DFT results

Gd1 Ge3 Ni1 (Cmmm, no. 65) by r2SCAN -> formation energy -0.59 eV per atom
Ba–O pair in Al9Ga27N36 by HSE06 configuration-coordinate curves (equal parabolas), with PBE+U band edges corrected to HSE06 -> barrier to hole capture 0.212 eV